First-principles data

At the r2SCAN meta-GGA level, Ge3AsP2 (space group C2/m, monoclinic) shows a r2SCAN electronic dielectric constant of 11.69.